{"compound": "C at the (10-11)[1-210] symmetric tilt grain boundary in hcp Ru", "system": "one solute atom per 0.66 nm²", "method": "RPBE", "remark": "the same calculation in r2SCAN missed its lab check", "energy change on moving the solute from an interstitial site in bulk Ru to the most stable segregation site [eV]": -0.38}